r2SCAN predicts that B substituting for Si at the (111) twin boundary in MnP-type NiSi (0.88 solute atoms per nm²) has a shortest B-Si distance of 2.04 Å, a shortest B-Ni distance of 2.06 Å and an expansion normal to the boundary, relative to the clean one of -0.07 Å.